Computed values

Q: What does HSE06 give for BeNiAlO₄ in P2₁/c?
A: The computed Eg is 2.44 eV.